Computed values

compound & case & method & remark & result \\
\hline
InGaZnO₄ (amorphous, quench rate = 3 K/ps) & O atom (bonded to 1 In and 2 Zn; 3.72 Å from the defect) at interstitial H (charge -1; as a hydroxyl; nearest metals Zn at 2.2 Å, In at 2.6 Å, Ga at 2.6 Å, In at 2.7 Å and In at 2.8 Å) & LAK on r²SCAN geometries & such values missed their lab check; a learned potential made the glass; metals trap two of the electrons, and in HSE06 such forms are almost never as stable as charge +1; includes a lasting rearrangement of the glass & oxygen-17 quadrupolar coupling C_Q -4.36 MHz \\
amorphous In-Ga-Zn oxide (In:Ga:Zn = 4:1:1) & O atom (bonded to 3 In and 1 Zn; 2.64 Å from the defect) at interstitial H (charge -1; as H on metal; nearest metals In at 1.9 Å, In at 2.2 Å, In at 2.5 Å, In at 2.6 Å and Zn at 3.2 Å) & HSE06 on r²SCAN geometries & such values missed their lab check; a learned potential made the glass; usually not the lowest form at this charge; includes a lasting rearrangement of the glass & oxygen-17 quadrupolar coupling C_Q 3.36 MHz \\
In-Ga-Zn oxide (amorphous, 4:2:3 metal atomic ratio) & O atom (bonded to 1 In and 2 Ga at 1.92 to 2.17 Å), defect-free, quenched sample 5 & r²SCAN with semicore states & such values missed their lab check; a learned potential made the glass & oxygen-17 quadrupolar coupling C_Q 3.94 MHz \\
amorphous In-Ga-Zn oxide (In:Ga:Zn = 1:2:1) & O atom (bonded to 1 Ga and 3 Zn at 1.91 to 2.10 Å), defect-free, quenched sample 2 & r²SCAN with semicore states & such values missed their lab check; a learned potential made the glass & oxygen-17 quadrupolar coupling C_Q -3.95 MHz \\
amorphous Ga₂O₃ (a-Ga₂O₃) & O atom (bonded to 3 Ga; 2.74 Å from the defect) at an O vacancy holding one H (charge +1; as H on metal; the missing O was bonded to 3 Ga; nearest metals Ga at 1.7 Å, Ga at 1.8 Å, Ga at 2.4 Å, Ga at 3.0 Å and Ga at 3.1 Å) & r2SCAN & such values missed their lab check; a learned potential made the glass; includes a lasting rearrangement of the glass & oxygen-17 quadrupolar coupling C_Q 5.87 MHz; asymmetry parameter η of the electric field gradient tensor 0.70 \\